Simulation summary

Compound	Symmetry	Functional	Result
BaAuBi2	Cmcm	r2SCAN+rVV10	colour CIELAB (L*) 72; colour CIELAB (a*) 2; colour CIELAB (b*) 2; colour CIELAB (C*) 3
Ca3ThPu2N6	C2/m	r²SCAN	sizes of spin moments (with spin-orbit coupling, Pu) 3.53 μB; net spin moment (with spin-orbit coupling) 7.70 μB per formula unit